Relaxed structures from a DFT study of these cases:
- a Si vacancy with added 4 H near the interface of SiO2 on 4H-SiC(11-20)
- a Si vacancy near the interface of SiO2 on 4H-SiC(11-20)

They can include metastable forms and reference structures, such as a clean host or a free molecule. Learned potentials proposed many of the starting structures, and made any amorphous part.

A periodic cell (C80H8O57Si105, charge +2), relaxed in r2SCAN:
250
Lattice="10.6618 0 0 0 10.0772 0 0.455 0.5969 26.1351" pbc="T T T"
C 8.096 2.126 0.514
Si 2.804 0.178 0.607
C 2.82 2.094 0.577
C 6.411 9.532 0.601
Si 8.119 0.23 0.704
Si 4.562 5.203 0.703
C 4.544 7.092 0.656
C 10.043 7.233 0.738
Si 6.336 7.632 0.65
C 1.078 9.53 0.744
Si 1.015 2.648 0.754
Si 6.323 2.738 0.752
C 0.925 4.545 0.77
C 6.327 4.609 0.801
Si 9.911 5.363 0.767
Si 1.166 7.673 0.884
Si 9.013 2.74 2.121
Si 0.118 0.185 2.226
Si 5.445 0.166 2.152
C 5.455 2.052 2.25
Si 3.69 2.683 2.172
C 3.677 4.567 2.233
C 7.264 7.12 2.215
Si 3.717 7.726 2.241
Si 9.04 7.782 2.228
C 3.667 9.629 2.188
C 9.009 9.67 2.225
C 0.114 2.067 2.256
C 9.019 4.631 2.256
Si 1.902 5.175 2.275
Si 7.239 5.234 2.289
C 1.979 7.048 2.37
Si 2.801 0.181 3.744
C 2.79 2.072 3.736
C 8.128 2.098 3.713
C 6.352 9.627 3.718
Si 8.122 0.208 3.754
Si 1.009 2.693 3.785
Si 6.345 2.695 3.77
C 1.011 4.573 3.813
C 6.342 4.583 3.804
Si 4.569 5.213 3.769
Si 9.903 5.224 3.789
C 4.606 7.111 3.772
C 9.912 7.125 3.778
Si 1.033 7.73 3.822
Si 6.375 7.742 3.758
C 1.026 9.62 3.76
Si 0.131 0.181 5.308
Si 5.462 0.177 5.282
C 0.124 2.069 5.324
C 5.46 2.069 5.311
Si 3.681 2.696 5.283
Si 9.013 2.705 5.279
C 3.684 4.583 5.314
C 9.013 4.589 5.317
Si 1.91 5.216 5.33
Si 7.237 5.22 5.321
C 1.921 7.109 5.348
C 7.251 7.114 5.306
Si 3.699 7.735 5.306
Si 9.022 7.744 5.312
C 3.688 9.623 5.291
C 9.013 9.634 5.294
Si 2.799 0.178 6.836
Si 8.128 0.181 6.837
C 2.794 2.071 6.833
C 8.125 2.073 6.831
Si 6.348 2.698 6.844
Si 4.575 5.218 6.845
Si 9.909 5.221 6.838
C 4.585 7.111 6.843
C 9.915 7.115 6.849
Si 6.36 7.737 6.842
C 1.022 9.626 6.85
C 6.353 9.624 6.829
Si 1.018 2.699 6.856
C 1.021 4.585 6.87
C 6.35 4.584 6.86
Si 1.03 7.738 6.869
C 5.456 2.069 8.391
C 10.789 2.076 8.409
Si 3.68 2.698 8.368
Si 9.015 2.701 8.369
C 3.686 4.584 8.389
C 9.021 4.586 8.364
Si 1.914 5.221 8.4
Si 7.247 5.22 8.382
C 1.921 7.115 8.404
C 7.253 7.112 8.381
Si 3.697 7.735 8.379
Si 9.029 7.737 8.386
C 3.687 9.623 8.379
C 9.019 9.623 8.377
Si 5.461 10.253 8.377
Si 10.794 10.259 8.393
C 2.791 2.069 9.909
C 8.114 2.057 9.909
Si 1.016 2.709 9.949
Si 6.349 2.701 9.921
C 6.352 4.585 9.927
Si 4.587 5.216 9.915
Si 9.915 5.219 9.884
C 4.595 7.107 9.907
C 9.925 7.113 9.928
Si 1.036 7.74 9.94
Si 6.37 7.733 9.918
C 1.019 9.633 9.938
C 6.351 9.621 9.92
Si 2.797 10.253 9.922
Si 8.123 10.253 9.909
C 1.03 4.592 9.954
C 8.957 4.523 11.325
Si 3.679 2.698 11.427
Si 8.994 2.67 11.44
Si 3.714 7.723 11.439
C 5.454 2.073 11.485
C 10.782 2.099 11.528
C 3.719 4.577 11.463
Si 1.956 5.23 11.479
Si 7.239 5.222 11.455
C 1.936 7.121 11.476
C 7.289 7.115 11.455
Si 9.053 7.775 11.458
C 3.691 9.613 11.463
C 9.011 9.654 11.452
Si 5.456 10.255 11.461
Si 10.795 10.276 11.485
H 9.554 4.856 12.158
C 2.769 2.041 12.926
C 4.66 7.054 12.921
C 8.087 2.051 13.021
Si 6.343 2.708 13.013
C 6.385 4.581 13.045
Si 4.612 5.174 13.017
H 9.967 6.219 12.982
C 9.964 7.293 13.032
Si 6.404 7.741 12.974
Si 1.107 7.79 13.033
C 6.32 9.634 12.999
C 1.025 9.658 13.026
Si 8.1 10.236 13.002
Si 2.793 10.252 12.997
Si 1.043 2.728 13.079
C 1.266 4.592 13.094
H 0.259 4.97 13.176
H 9.295 4.927 13.672
Si 3.566 2.628 14.448
Si 3.889 7.689 14.432
Si 8.968 2.714 14.501
C 7.269 7.168 14.534
C 3.731 9.556 14.514
C 8.988 9.599 14.505
Si 10.716 10.237 14.535
C 5.374 2.035 14.631
C 10.738 2.056 14.61
C 3.769 4.509 14.627
C 8.954 4.568 14.628
Si 2.055 5.343 14.644
Si 7.259 5.309 14.567
C 2.105 7.238 14.557
Si 9.026 7.745 14.584
Si 5.505 10.21 14.606
H 8.51 10.018 15.398
H 2.899 2.095 15.655
O 0.973 5.073 15.82
O 4.769 7.28 15.773
O 3.074 9.524 15.809
O 5.552 2.696 15.865
O 6.41 5.029 15.931
O 9.726 6.932 15.869
O 0.577 9.485 15.883
O 6.226 9.466 15.869
O 8.49 2.289 16.026
O 0.369 2.445 16.001
Si 4.979 4.298 16.043
Si 10.028 5.319 15.961
Si 6.314 7.818 16.023
Si 1.8 8.431 15.999
Si 9.725 2.794 16.994
O 9.648 4.415 17.265
O 1.683 7.619 17.368
O 4.306 4.559 17.458
O 6.96 7.471 17.462
O 9.745 2.039 18.379
Si 4.54 4.245 19.031
Si 1.743 7.784 18.982
Si 7.174 8.121 18.956
O 8.62 8.863 18.988
O 5.859 9.055 19.146
O 3.328 7.999 19.234
O 4.017 2.766 19.305
O 6.114 4.315 19.352
O 0.643 8.914 19.37
O 3.681 10.395 19.642
O 1.396 6.458 19.849
Si 9.324 2.093 19.942
O 3.732 5.285 19.93
Si 4.415 9.004 19.872
Si 9.844 9.195 20.023
O 7.767 2.442 20.123
O 7.192 7.084 20.184
Si 3.287 1.715 20.264
O 1.702 1.995 20.253
O 9.683 0.642 20.505
Si 6.878 3.68 20.638
O 10.155 3.195 20.77
Si 2.452 5.691 20.825
Si 0.985 2.969 21.327
O 7.74 4.845 21.333
O 1.73 4.395 21.441
O 9.727 8.366 21.396
O 4.625 8.626 21.426
Si 7.175 6.325 21.615
O 5.803 3.219 21.731
O 3.701 1.764 21.822
O 3.015 6.61 22.039
O 5.657 6.324 22.192
Si 4.418 7.348 22.395
Si 4.996 2.198 22.663
O 1.011 2.276 22.802
O 8.112 6.974 22.766
Si 8.988 8.329 22.822
O 5.894 0.911 22.986
O 7.994 9.56 23.138
Si 7.192 0.653 23.906
O 8.077 2.018 23.924
O 4.419 7.887 23.917
O 4.544 2.908 24.034
O 10.039 3.778 24.046
O 10.138 8.271 23.972
Si 0.853 3.128 24.16
O 2.216 4.022 24.344
O 7.581 4.559 24.427
Si 8.638 3.305 24.724
Si 3.637 3.676 25.105
Si 3.959 8.361 25.371
Si 10.295 8.977 25.401
O 6.477 10.476 25.378
O 4.308 5.107 25.524
Si 7.76 5.803 25.481
O 7.443 7.43 25.46
O 0.965 9.968 25.54
O 3.866 10.001 25.476
O 9.157 10.124 25.528
O 0.749 2.454 25.638
H 6.008 2.881 25.73
O 9.369 5.665 25.668
O 2.467 7.757 25.704
H 1.906 5.536 26.033

A periodic cell (C80H8O57Si105), relaxed in r2SCAN:
250
Lattice="10.6618 0 0 0 10.0772 0 0.455 0.5969 26.1351" pbc="T T T"
C 8.106 2.12 0.516
Si 2.807 0.162 0.617
C 2.829 2.084 0.582
C 6.422 9.526 0.612
Si 8.122 0.218 0.708
Si 4.575 5.196 0.715
C 4.555 7.085 0.658
C 10.053 7.228 0.736
Si 6.346 7.63 0.658
Si 1.025 2.641 0.767
Si 6.333 2.731 0.762
C 0.936 4.538 0.773
C 6.34 4.603 0.807
Si 9.924 5.359 0.775
C 1.089 9.521 0.752
Si 1.177 7.676 0.884
Si 9.024 2.737 2.13
Si 0.129 0.179 2.22
Si 5.451 0.157 2.157
Si 3.701 2.676 2.181
C 3.687 4.559 2.235
C 7.273 7.115 2.217
Si 3.722 7.72 2.248
Si 9.049 7.778 2.228
C 3.677 9.624 2.192
C 9.017 9.666 2.223
C 5.465 2.045 2.252
C 0.123 2.063 2.259
C 9.03 4.628 2.258
Si 1.914 5.17 2.283
Si 7.251 5.231 2.3
C 1.985 7.04 2.368
Si 2.803 0.175 3.745
C 2.796 2.067 3.736
C 8.136 2.095 3.713
C 6.359 9.623 3.721
Si 8.13 0.202 3.753
Si 1.015 2.688 3.791
Si 6.353 2.689 3.777
C 1.019 4.569 3.813
C 6.351 4.579 3.806
Si 4.58 5.207 3.777
Si 9.912 5.22 3.795
C 4.614 7.107 3.773
C 9.917 7.122 3.778
Si 1.038 7.727 3.82
Si 6.382 7.739 3.761
C 1.03 9.617 3.761
Si 0.136 0.176 5.306
Si 5.467 0.174 5.282
C 0.131 2.067 5.323
C 5.466 2.067 5.31
Si 3.687 2.691 5.289
Si 9.019 2.701 5.284
C 3.689 4.581 5.313
C 9.02 4.587 5.316
Si 1.915 5.211 5.335
Si 7.244 5.215 5.329
C 1.924 7.107 5.346
C 7.255 7.112 5.307
Si 3.702 7.732 5.307
Si 9.026 7.742 5.312
C 3.691 9.62 5.29
C 9.016 9.632 5.295
Si 2.801 0.175 6.836
Si 8.13 0.179 6.836
C 2.797 2.07 6.832
C 8.128 2.073 6.829
Si 9.911 5.217 6.843
C 4.586 7.108 6.842
C 9.916 7.113 6.849
Si 6.361 7.735 6.842
C 1.023 9.624 6.85
C 6.353 9.623 6.829
Si 1.02 2.695 6.862
Si 6.35 2.693 6.851
C 1.024 4.583 6.868
C 6.353 4.583 6.86
Si 4.579 5.213 6.851
Si 1.031 7.736 6.869
C 5.459 2.071 8.39
C 10.792 2.075 8.408
Si 3.682 2.693 8.375
Si 9.015 2.697 8.376
C 3.687 4.582 8.388
C 9.022 4.586 8.363
Si 1.914 5.216 8.405
Si 7.246 5.216 8.39
C 1.919 7.113 8.403
C 7.252 7.111 8.381
Si 3.696 7.733 8.378
Si 9.027 7.736 8.386
C 3.686 9.621 8.377
C 9.018 9.623 8.376
Si 5.462 10.253 8.376
Si 10.794 10.258 8.393
C 2.792 2.069 9.91
C 8.115 2.059 9.907
Si 6.345 2.695 9.934
C 6.351 4.585 9.926
Si 4.585 5.211 9.921
Si 9.912 5.215 9.887
C 4.592 7.105 9.904
C 9.921 7.112 9.927
Si 1.033 7.739 9.94
Si 6.366 7.735 9.918
C 1.016 9.632 9.938
C 6.346 9.622 9.918
Si 2.796 10.252 9.921
Si 8.12 10.255 9.908
Si 1.017 2.702 9.957
C 1.029 4.591 9.953
C 8.953 4.524 11.323
Si 3.68 2.691 11.44
Si 8.994 2.665 11.448
Si 3.71 7.722 11.437
C 5.456 2.077 11.485
C 10.781 2.099 11.523
C 3.715 4.574 11.462
Si 1.953 5.224 11.482
Si 7.232 5.22 11.462
C 1.931 7.118 11.473
C 7.282 7.117 11.453
Si 9.045 7.777 11.455
C 3.685 9.612 11.459
C 9.005 9.654 11.45
Si 5.45 10.261 11.46
Si 10.791 10.275 11.483
H 9.548 4.854 12.158
C 2.763 2.039 12.927
C 4.653 7.049 12.914
C 8.091 2.058 13.008
Si 6.338 2.702 13.048
C 6.383 4.588 13.043
Si 4.604 5.171 13.02
H 9.951 6.216 12.978
C 9.955 7.29 13.028
Si 1.098 7.785 13.03
Si 6.389 7.75 12.969
C 6.309 9.64 12.998
C 1.017 9.654 13.024
Si 2.785 10.248 12.998
Si 8.085 10.242 12.996
Si 1.046 2.718 13.082
C 1.257 4.586 13.091
H 0.249 4.96 13.172
H 9.276 4.922 13.669
Si 3.866 7.699 14.414
Si 3.585 2.606 14.454
Si 8.962 2.706 14.492
C 7.259 7.176 14.526
C 3.73 9.539 14.494
C 8.98 9.599 14.497
Si 10.704 10.235 14.529
C 5.372 2.053 14.581
C 10.729 2.054 14.605
C 3.758 4.507 14.624
C 8.937 4.565 14.627
Si 2.048 5.335 14.64
Si 7.24 5.315 14.564
C 2.088 7.221 14.552
Si 9.012 7.749 14.574
Si 5.457 10.236 14.595
H 8.493 10.014 15.387
H 2.89 2.093 15.65
O 0.958 5.065 15.817
O 4.753 7.289 15.759
O 3.058 9.506 15.816
O 5.519 2.711 15.889
O 6.393 5.066 15.936
Si 10.016 5.318 15.947
O 9.708 6.93 15.866
O 0.559 9.47 15.878
O 6.204 9.485 15.855
O 8.482 2.288 16.024
O 0.366 2.439 16.011
Si 4.981 4.283 16.032
Si 6.291 7.838 15.997
Si 1.792 8.422 15.977
Si 9.719 2.796 16.979
O 9.636 4.418 17.261
O 1.668 7.618 17.363
O 4.309 4.584 17.457
O 6.936 7.507 17.452
O 9.738 2.053 18.379
Si 7.16 8.143 18.938
Si 4.542 4.247 19.012
Si 1.738 7.786 18.965
O 8.611 8.882 18.99
O 3.326 7.992 19.235
O 5.851 9.083 19.162
O 4.056 2.751 19.294
O 6.111 4.335 19.364
O 0.642 8.917 19.372
O 3.639 10.39 19.652
O 1.393 6.465 19.846
Si 9.323 2.104 19.936
O 3.713 5.252 19.938
Si 4.401 9.011 19.871
Si 9.842 9.205 20.018
O 7.766 2.453 20.132
O 1.717 2.043 20.25
O 7.184 7.1 20.167
Si 3.297 1.731 20.259
O 9.689 0.653 20.5
Si 6.879 3.695 20.641
O 10.152 3.2 20.777
Si 2.444 5.698 20.824
Si 0.982 2.988 21.335
O 7.746 4.865 21.323
O 9.729 8.379 21.393
O 4.613 8.639 21.428
O 1.701 4.425 21.465
Si 7.174 6.344 21.598
O 5.816 3.236 21.747
O 3.719 1.777 21.814
O 3.016 6.62 22.032
O 5.654 6.336 22.173
Si 4.416 7.358 22.395
Si 5.009 2.205 22.669
O 8.107 6.992 22.749
O 1.021 2.279 22.802
Si 8.991 8.341 22.823
O 5.908 0.919 22.984
O 7.998 9.574 23.129
Si 7.2 0.659 23.919
O 8.084 2.025 23.923
O 4.424 7.886 23.918
O 4.549 2.906 24.038
O 10.05 3.771 24.048
O 10.138 8.273 23.969
Si 0.865 3.125 24.17
O 2.23 4.015 24.343
O 7.597 4.562 24.429
Si 8.649 3.303 24.741
Si 3.647 3.668 25.122
Si 3.969 8.353 25.382
Si 10.308 8.982 25.404
O 6.481 10.473 25.378
O 4.321 5.1 25.529
Si 7.772 5.798 25.497
O 7.452 7.423 25.462
O 0.974 9.957 25.524
O 3.877 9.993 25.479
O 9.154 10.117 25.522
O 0.761 2.45 25.642
H 6.018 2.886 25.735
O 9.382 5.657 25.671
O 2.479 7.746 25.703
H 1.92 5.53 26.038

A periodic cell (C80H8O57Si105, charge +1, net moment 1 μB), relaxed in r2SCAN:
250
Lattice="10.6618 0 0 0 10.0772 0 0.455 0.5969 26.1351" pbc="T T T"
C 8.103 2.121 0.516
Si 2.805 0.166 0.614
C 2.826 2.087 0.581
C 6.418 9.528 0.609
Si 8.12 0.221 0.705
Si 4.571 5.198 0.71
C 4.551 7.087 0.658
C 10.049 7.23 0.737
Si 6.343 7.632 0.655
Si 1.022 2.644 0.764
Si 6.33 2.733 0.759
C 0.933 4.54 0.772
C 6.336 4.605 0.806
Si 9.92 5.361 0.771
C 1.085 9.523 0.75
Si 1.174 7.677 0.883
Si 9.021 2.738 2.125
Si 0.125 0.182 2.219
Si 5.448 0.16 2.154
Si 3.698 2.678 2.177
C 3.684 4.562 2.234
C 7.269 7.117 2.217
Si 3.719 7.722 2.245
Si 9.046 7.781 2.226
C 3.674 9.626 2.192
C 9.014 9.668 2.224
C 5.462 2.048 2.252
C 0.12 2.065 2.259
C 9.026 4.629 2.257
Si 1.911 5.173 2.279
Si 7.248 5.233 2.295
C 1.982 7.043 2.369
Si 2.801 0.177 3.742
C 2.794 2.069 3.737
C 8.133 2.097 3.713
C 6.356 9.625 3.721
Si 8.127 0.205 3.75
Si 1.012 2.69 3.787
Si 6.351 2.692 3.773
C 1.016 4.572 3.813
C 6.347 4.582 3.805
Si 4.576 5.209 3.772
Si 9.909 5.223 3.791
C 4.611 7.109 3.774
C 9.915 7.124 3.779
Si 1.035 7.729 3.819
Si 6.378 7.741 3.758
C 1.027 9.619 3.761
Si 0.133 0.178 5.303
Si 5.464 0.176 5.278
C 0.128 2.069 5.324
C 5.462 2.069 5.311
Si 3.684 2.693 5.285
Si 9.016 2.703 5.279
C 3.686 4.583 5.313
C 9.017 4.589 5.317
Si 1.913 5.214 5.331
Si 7.241 5.218 5.323
C 1.922 7.109 5.347
C 7.253 7.114 5.308
Si 3.699 7.734 5.304
Si 9.024 7.744 5.309
C 3.689 9.623 5.291
C 9.014 9.634 5.295
Si 2.799 0.178 6.832
Si 8.128 0.181 6.833
C 2.794 2.072 6.832
C 8.125 2.074 6.831
Si 6.349 2.696 6.845
Si 4.576 5.217 6.846
Si 9.91 5.22 6.839
C 4.584 7.111 6.844
Si 6.359 7.737 6.839
C 6.352 9.625 6.831
Si 1.018 2.698 6.856
C 1.022 4.585 6.87
C 6.35 4.585 6.861
C 9.915 7.116 6.851
Si 1.029 7.738 6.866
C 1.021 9.627 6.851
C 5.455 2.071 8.391
C 10.789 2.078 8.409
Si 3.678 2.697 8.368
Si 9.013 2.7 8.37
C 3.684 4.585 8.389
C 9.02 4.588 8.364
Si 1.912 5.221 8.4
Si 7.246 5.22 8.383
C 1.918 7.116 8.404
C 7.251 7.113 8.382
Si 3.695 7.736 8.375
Si 9.027 7.738 8.383
C 3.685 9.624 8.379
C 9.017 9.625 8.377
Si 5.46 10.254 8.373
Si 10.793 10.26 8.389
C 2.788 2.071 9.909
C 8.112 2.059 9.909
Si 1.013 2.708 9.95
Si 6.346 2.7 9.922
C 6.349 4.587 9.927
Si 4.584 5.216 9.914
Si 9.911 5.219 9.883
C 4.592 7.108 9.907
C 9.921 7.115 9.929
Si 1.033 7.742 9.937
Si 6.367 7.736 9.915
C 1.016 9.635 9.939
C 6.347 9.623 9.921
Si 2.794 10.254 9.918
Si 8.121 10.255 9.906
C 1.027 4.594 9.954
C 8.953 4.525 11.325
Si 3.675 2.699 11.427
Si 8.991 2.67 11.441
Si 3.71 7.725 11.435
C 5.45 2.076 11.485
C 10.778 2.102 11.528
C 3.715 4.579 11.463
Si 1.951 5.23 11.478
Si 7.235 5.222 11.453
C 1.932 7.122 11.475
C 7.285 7.117 11.455
Si 9.049 7.777 11.455
C 3.687 9.615 11.463
C 9.007 9.656 11.452
Si 5.451 10.257 11.457
Si 10.792 10.278 11.482
H 9.549 4.859 12.158
C 2.764 2.044 12.924
C 4.656 7.056 12.919
C 8.08 2.055 13.021
Si 6.337 2.71 13.013
C 6.379 4.584 13.045
Si 4.605 5.177 13.013
H 9.959 6.22 12.98
C 9.959 7.294 13.031
Si 6.397 7.744 12.971
Si 1.102 7.792 13.029
C 6.315 9.637 12.998
C 1.021 9.66 13.026
Si 8.094 10.238 12.998
Si 2.787 10.255 12.994
Si 1.038 2.728 13.08
C 1.26 4.593 13.093
H 0.253 4.97 13.174
H 9.287 4.925 13.67
Si 3.56 2.63 14.444
Si 3.881 7.696 14.426
Si 8.963 2.712 14.499
C 7.263 7.17 14.532
C 3.729 9.558 14.509
C 8.984 9.6 14.503
Si 10.708 10.24 14.532
C 5.369 2.04 14.624
C 10.731 2.058 14.606
C 3.761 4.513 14.626
C 8.946 4.568 14.628
Si 2.047 5.347 14.641
Si 7.251 5.311 14.564
C 2.099 7.238 14.555
Si 9.018 7.748 14.58
Si 5.495 10.214 14.599
H 8.503 10.018 15.394
H 2.896 2.1 15.652
O 0.965 5.077 15.819
O 4.762 7.284 15.769
O 3.068 9.524 15.81
O 5.541 2.697 15.867
O 6.404 5.031 15.932
O 9.715 6.934 15.87
O 0.57 9.485 15.882
O 6.218 9.472 15.866
O 8.483 2.292 16.027
O 0.365 2.449 16.005
Si 4.972 4.3 16.037
Si 10.02 5.321 15.956
Si 6.306 7.824 16.016
Si 1.796 8.433 15.991
Si 9.721 2.797 16.989
O 9.64 4.42 17.263
O 1.681 7.624 17.365
O 4.305 4.558 17.459
O 6.949 7.484 17.46
O 9.741 2.048 18.38
Si 4.541 4.233 19.027
Si 1.745 7.782 18.977
Si 7.167 8.13 18.953
O 8.617 8.869 18.989
O 3.333 7.986 19.234
O 5.855 9.069 19.152
O 4.041 2.742 19.293
O 6.114 4.316 19.355
O 0.644 8.91 19.372
O 3.65 10.382 19.651
O 1.397 6.455 19.844
Si 9.325 2.096 19.942
O 3.719 5.253 19.935
Si 4.409 9.002 19.875
Si 9.845 9.195 20.024
O 7.767 2.443 20.129
O 7.184 7.089 20.177
Si 3.292 1.716 20.265
O 1.712 2.022 20.252
O 9.69 0.644 20.5
Si 6.88 3.683 20.641
O 10.155 3.195 20.776
Si 2.448 5.689 20.827
Si 0.984 2.976 21.337
O 7.745 4.853 21.324
O 9.729 8.368 21.396
O 4.625 8.627 21.428
O 1.711 4.41 21.457
Si 7.175 6.331 21.61
O 5.808 3.228 21.737
O 3.714 1.768 21.819
O 3.017 6.614 22.032
O 5.655 6.323 22.182
Si 4.419 7.349 22.399
Si 5.005 2.199 22.67
O 1.018 2.273 22.805
O 8.11 6.981 22.757
Si 8.99 8.334 22.826
O 5.906 0.914 22.982
O 7.998 9.567 23.13
Si 7.199 0.655 23.916
O 8.082 2.022 23.921
O 4.423 7.883 23.919
O 4.549 2.905 24.037
O 10.047 3.771 24.046
O 10.139 8.27 23.971
Si 0.861 3.123 24.169
O 2.226 4.013 24.343
O 7.592 4.56 24.428
Si 8.646 3.303 24.735
Si 3.644 3.669 25.117
Si 3.965 8.355 25.38
Si 10.305 8.982 25.403
O 6.479 10.473 25.377
O 4.317 5.101 25.527
Si 7.769 5.799 25.492
O 7.449 7.424 25.462
O 0.971 9.96 25.527
O 3.874 9.995 25.478
O 9.153 10.118 25.522
O 0.757 2.451 25.644
H 6.014 2.883 25.734
O 9.379 5.659 25.67
O 2.475 7.748 25.704
H 1.916 5.532 26.036

A periodic cell (C80H8O57Si105), relaxed in r2SCAN:
250
Lattice="10.6618 0 0 0 10.0772 0 0.455 0.5969 26.1351" pbc="T T T"
C 8.106 2.118 0.512
Si 2.807 0.161 0.613
C 2.828 2.083 0.578
C 6.421 9.524 0.607
Si 8.122 0.216 0.703
Si 4.574 5.193 0.71
C 4.554 7.083 0.654
C 10.052 7.226 0.732
Si 6.346 7.628 0.654
C 1.088 9.519 0.748
Si 1.024 2.639 0.763
Si 6.332 2.729 0.758
C 0.936 4.536 0.768
C 6.339 4.601 0.803
Si 9.923 5.357 0.771
Si 1.177 7.674 0.88
Si 9.023 2.734 2.125
Si 0.128 0.177 2.216
Si 5.45 0.155 2.153
C 5.464 2.043 2.248
Si 3.7 2.673 2.177
C 3.687 4.557 2.23
C 7.272 7.113 2.212
Si 3.721 7.718 2.244
Si 9.049 7.776 2.224
C 3.677 9.622 2.188
C 9.017 9.663 2.219
C 0.122 2.061 2.255
C 9.029 4.625 2.253
Si 1.914 5.168 2.279
Si 7.251 5.228 2.296
C 1.985 7.038 2.364
Si 2.803 0.172 3.741
Si 8.13 0.2 3.749
C 2.796 2.065 3.732
C 8.135 2.093 3.709
C 6.359 9.621 3.716
Si 1.014 2.686 3.787
Si 6.353 2.687 3.773
C 1.019 4.567 3.809
C 6.351 4.577 3.801
Si 4.579 5.204 3.773
Si 9.912 5.218 3.791
C 4.613 7.104 3.769
C 9.917 7.12 3.774
Si 1.038 7.725 3.816
Si 6.381 7.737 3.756
C 1.03 9.614 3.757
Si 0.135 0.173 5.302
Si 5.466 0.172 5.277
C 0.13 2.064 5.319
C 5.465 2.065 5.306
Si 3.686 2.688 5.285
Si 9.018 2.698 5.28
C 3.689 4.579 5.309
C 9.019 4.585 5.312
Si 1.915 5.208 5.331
Si 7.243 5.213 5.324
C 1.924 7.104 5.342
C 7.255 7.109 5.303
Si 3.701 7.729 5.303
Si 9.026 7.739 5.308
C 3.69 9.618 5.286
C 9.015 9.63 5.29
Si 2.801 0.173 6.831
Si 8.13 0.177 6.831
C 2.797 2.067 6.828
C 8.128 2.07 6.825
Si 6.35 2.691 6.846
Si 4.578 5.211 6.847
Si 9.911 5.214 6.839
C 4.586 7.106 6.838
C 9.916 7.111 6.845
Si 6.361 7.732 6.838
C 1.022 9.622 6.845
C 6.353 9.621 6.825
Si 1.019 2.692 6.858
C 1.024 4.581 6.864
C 6.353 4.58 6.856
Si 1.03 7.733 6.864
C 5.459 2.068 8.386
C 10.791 2.073 8.403
Si 3.681 2.691 8.371
Si 9.014 2.694 8.372
C 3.686 4.58 8.383
C 9.022 4.583 8.358
Si 1.914 5.214 8.401
Si 7.246 5.213 8.385
C 1.919 7.11 8.398
C 7.251 7.109 8.376
Si 3.696 7.731 8.374
Si 9.027 7.734 8.381
C 3.686 9.619 8.373
C 9.018 9.621 8.372
Si 5.462 10.25 8.372
Si 10.794 10.255 8.388
C 2.792 2.066 9.905
C 8.115 2.056 9.903
Si 6.345 2.693 9.93
C 1.029 4.588 9.948
C 6.351 4.582 9.922
Si 4.585 5.209 9.917
Si 9.912 5.213 9.883
C 4.592 7.102 9.9
C 9.921 7.11 9.922
Si 1.033 7.736 9.935
Si 6.366 7.732 9.913
C 1.016 9.629 9.933
C 6.346 9.62 9.914
Si 2.795 10.249 9.917
Si 8.12 10.252 9.904
Si 1.017 2.7 9.953
C 8.953 4.521 11.318
Si 3.68 2.689 11.436
Si 8.994 2.663 11.443
C 7.282 7.114 11.448
Si 3.71 7.72 11.433
C 9.005 9.651 11.446
C 5.456 2.075 11.481
C 10.781 2.096 11.519
C 3.715 4.571 11.457
Si 1.953 5.221 11.477
Si 7.232 5.217 11.458
C 1.931 7.115 11.469
Si 9.045 7.774 11.45
C 3.685 9.609 11.455
Si 5.45 10.258 11.456
Si 10.79 10.273 11.479
H 9.548 4.851 12.154
C 2.763 2.036 12.922
C 4.653 7.046 12.909
C 8.091 2.056 13.004
Si 6.338 2.699 13.043
C 6.382 4.585 13.038
Si 4.604 5.168 13.015
H 9.951 6.213 12.973
C 9.955 7.287 13.023
Si 6.388 7.747 12.964
Si 1.098 7.782 13.026
C 6.309 9.638 12.993
C 1.017 9.651 13.02
Si 2.785 10.246 12.994
Si 8.085 10.239 12.992
Si 1.046 2.715 13.078
C 1.257 4.583 13.087
H 0.249 4.958 13.168
H 9.277 4.919 13.664
Si 3.585 2.604 14.45
Si 3.866 7.696 14.409
Si 8.962 2.704 14.487
C 2.088 7.218 14.548
C 7.26 7.173 14.521
C 3.73 9.536 14.49
C 8.98 9.596 14.493
Si 10.704 10.232 14.525
C 5.372 2.05 14.577
C 10.729 2.052 14.601
C 3.758 4.505 14.62
C 8.938 4.562 14.622
Si 2.048 5.332 14.636
Si 7.24 5.313 14.559
Si 9.012 7.746 14.569
Si 5.458 10.233 14.591
H 8.493 10.011 15.382
H 2.889 2.091 15.646
O 0.958 5.061 15.813
O 4.754 7.285 15.755
O 3.058 9.503 15.812
O 5.519 2.708 15.885
O 6.394 5.063 15.93
Si 10.016 5.315 15.943
O 9.709 6.927 15.861
O 0.559 9.467 15.874
O 6.205 9.482 15.851
O 8.481 2.285 16.019
O 0.365 2.436 16.008
Si 4.982 4.281 16.027
Si 6.292 7.834 15.992
Si 1.792 8.418 15.973
Si 9.718 2.793 16.974
O 9.636 4.415 17.257
O 6.94 7.501 17.446
O 1.666 7.614 17.358
O 4.311 4.585 17.452
O 9.733 2.051 18.375
Si 7.164 8.135 18.933
Si 4.542 4.253 19.008
Si 1.738 7.785 18.96
O 8.613 8.876 18.985
O 3.324 8.001 19.228
O 5.856 9.074 19.158
O 4.032 2.769 19.299
O 6.113 4.323 19.356
O 0.642 8.916 19.368
O 3.662 10.398 19.64
O 1.396 6.464 19.843
Si 9.323 2.101 19.933
O 3.729 5.276 19.93
Si 4.405 9.011 19.865
Si 9.842 9.202 20.015
O 7.766 2.447 20.135
O 7.188 7.091 20.16
Si 3.294 1.728 20.257
O 1.71 2.016 20.251
O 9.688 0.65 20.497
Si 6.877 3.689 20.638
O 10.155 3.198 20.77
Si 2.452 5.697 20.816
Si 0.985 2.979 21.328
O 7.743 4.858 21.322
O 1.72 4.41 21.443
O 9.73 8.376 21.39
O 4.61 8.637 21.422
Si 7.174 6.34 21.594
O 5.81 3.233 21.74
O 3.715 1.77 21.813
O 3.015 6.615 22.032
O 5.655 6.336 22.169
Si 4.415 7.356 22.391
Si 5.005 2.201 22.666
O 8.108 6.988 22.744
O 1.02 2.279 22.799
Si 8.991 8.338 22.819
O 5.907 0.916 22.98
O 7.998 9.57 23.125
Si 7.2 0.657 23.915
O 8.084 2.022 23.918
O 4.424 7.885 23.913
O 4.547 2.903 24.034
O 10.049 3.77 24.044
O 10.137 8.27 23.965
Si 0.863 3.124 24.166
O 2.229 4.014 24.339
O 7.596 4.559 24.425
Si 8.648 3.301 24.736
Si 3.646 3.666 25.117
Si 3.968 8.352 25.378
Si 10.307 8.979 25.4
O 6.48 10.471 25.373
O 4.321 5.098 25.524
Si 7.771 5.796 25.493
O 7.451 7.421 25.457
O 0.973 9.955 25.52
O 3.877 9.991 25.475
O 9.153 10.115 25.517
O 0.761 2.449 25.638
H 6.018 2.884 25.731
O 9.382 5.656 25.667
O 2.478 7.744 25.698
H 1.919 5.528 26.034
